DFT results

Formula, Symmetry, Theory, a-axis lattice constant [Å], Lattice parameter b [Å], Unit-cell parameter c [Å], Density [g/cc], Average nearest-neighbour interatomic distance [Å], Minimum distance from N to its nearest neighbors [Å]
AlGaInN₃, No. 44, DFT-PBEsol, 3.257, 3.259, 13.90, 5.705, 1.964, 1.911